First-principles data

With DD-PBE0, we obtain for O interstitial in amorphous InGaZnO4 (at a site where it rests at charge 0 as a peroxide ion, with O bonded to Ga at 2.05 Å, and O bonded to In at 2.15 Å, In at 2.21 Å, In at 2.65 Å) (remark: a learned potential made the glass; not checked against measurements, and a related check on crystals missed; a single hole may be bound too weakly; one site in one model) an effective U of the defect of -0.62 eV.

Calculations on O vacancy close to the Si(111)/SiO2 interface (within a-SiO2, 2.5 Å beyond interface 2, first shell of 2 Si) with r²SCAN (remark: one site in one model; a lower state of another sort isn't counted; the same calculation in HSE06 missed its lab check) yield an effective U for charge state +1 of -3.01 eV.